Calculated properties

With BEEF-vdW, we obtain for Ir5 Rh3 [No. 119] a density of states within about 0.2 eV of the Fermi level of 1.152 states/eV per atom.
With r²SCAN, we obtain for Ca3Y [P4/mmm] a density of states within about 0.2 eV of the Fermi level of 1.655 states/eV per atom, a mean Fermi velocity of 2.176 10⁵ m/s and an energy relative to the P4/nmm structure of 59.41 meV/atom.
Calculations on Pd3Co2In2 [C2/m] (+3% biaxial strain in the (100) plane, other dimensions held) with r²SCAN yield a density of states within about 0.2 eV of the Fermi level of 0.495 states/eV per atom, a spin polarisation near the Fermi level of -34.59 % and a largest spin moment on one atom of 1.958 μB.
Calculations on In2 Rh1 [No. 225] with r²SCAN yield a density of states within about 0.2 eV of the Fermi level of 0.492 states/eV per atom, a mean Fermi velocity of 8.927 10⁵ m/s, a shear modulus (Hill average) of 31.63 GPa, a Young's modulus (Hill average) of 86.36 GPa, an elastic constant C11 of 148.8 GPa and an elastic constant C12 of 85.62 GPa.